First-principles data

Q: What does r2SCAN+rVV10 give for an isolated slab with 8 metal-atom layers built from bulk P42/nmc Hf0.5Zr0.5O2 in the (112) orientation (indexed on a 3.6 × 3.6 × 5.2 Å cell, Hf and Zr in alternate planes, with 4 H2O taken up on each face per 37 Å² cell) (remark: not checked against measurements; it may have no barrier to the lower form; only metastable)?
A: The relative change in interlayer spacing from the bulk value for cation layers 1 and 2 (layer 1 at the surface, mean of the two faces) is 0.9 %, the relative change in interlayer spacing from the bulk value for cation layers 2 and 3 (layer 1 at the surface, mean of the two faces) is 0.6 %, the relative change in interlayer spacing from the bulk value for cation layers 3 and 4 (layer 1 at the surface, mean of the two faces) is 1.1 % and the relative change in interlayer spacing from the bulk value for cation layers 4 and 5 (layer 1 at the surface, mean of the two faces) is -0.2 %.

Task: estimate the r2SCAN+rVV10 result for an unsupported 6-cation-layer ZrO2 (010) slab cleaved from the monoclinic P21/c phase (1×2 cell, bare) (remark: this method missed its lab check).
Answer: relative change in interlayer spacing from the bulk value for cation layers 1 and 2 (layer 1 at the surface, mean of the two faces) -7.9 %, relative change in interlayer spacing from the bulk value for cation layers 2 and 3 (layer 1 at the surface, mean of the two faces) 2.0 % and relative change in interlayer spacing from the bulk value for cation layers 3 and 4 (layer 1 at the surface, mean of the two faces) -0.7 %

Q: What does r2SCAN+rVV10 give for a free-standing (101) film of 4 cation layers cut from polar orthorhombic (Pca21) HfO2 (polar axis c, 1×2 cell, with 1 × (O²⁻ added on the positive face and O²⁻ taken off on the negative face) per 73 Å² cell) (remark: not checked against measurements; it may have no barrier to the lower form; only metastable)?
A: The relative change in interlayer spacing from the bulk value for cation layers 1 and 2 (layer 1 at the positive face of the polarisation) is -10.1 %, the relative change in interlayer spacing from the bulk value for cation layers 2 and 3 (layer 1 at the positive face of the polarisation) is 3.9 % and the relative change in interlayer spacing from the bulk value for cation layers 3 and 4 (layer 1 at the positive face of the polarisation) is -7.6 %.